First-principles data

GGA-PBEsol run on Ti3Nb2CN4 (I4mm), neutral Va_C defect, supercell size: 50 atoms, reference: pure elements finished: formation energy = 0.2 eV
GGA-PBEsol run on η-Nb3Cr3C, Hf_Nb defect, 1 out of 12 (remark: doubtful: the average over energy may be far from the value at the Fermi level itself, and can even change the other way) finished: density of electronic states g(E) within roughly 0.4 eV on either side of the Fermi level = 0.787 states/eV per atom
vdW-DF2 run on Ti3PdNi2 (P4/mmm), (110) surface, 7.9 Å film finished: calculated E_gap = 0.0 eV
LDA run on InAl5P4Sb2 (P3m1) finished: density of electronic states g(E) within roughly 0.4 eV on either side of the Fermi level = 0.109 states/eV per atom
LDA run on CsRbBi2S4 (1 0 0) surface (C2), 11.8 Å thick finished: ionization potential = 5.0 eV
rVV10 run on Zr2AuAg (1 1 0) surface (P4mm), 9.8 Å thick finished: vacuum work function = 4.4 eV
HISS run on Pb4SnS5 (1 1 0) surface (I4/m), 6.6 Å thick (remark: doubtful: it includes the strain energy of another functional's geometry) finished: surface energy = 0.3 J m-2
r²SCAN run on Ta3Nb3PdPt (R3) finished: density of electronic states g(E) within roughly 0.4 eV on either side of the Fermi level = 0.975 states/eV per atom, alloy formation enthalpy from the R32 parent compounds Ta3Nb3Pt2 and Ta3Nb3Pd2 = -1.657 meV per atom